First-principles data

crystal, system, functional, remark, N↑ − N↓ summed over all Be atoms [electrons], N↑ − N↓ summed over all C atoms [electrons]
cubic diamond (C), "carbon–beryllium complex (C_i–Be_C), defect charge -1, electron spin 1/2, point symmetry ~C1", DD-PBE0 on HSE06 geometries, this charge is never the stable one, 0.01, 0.99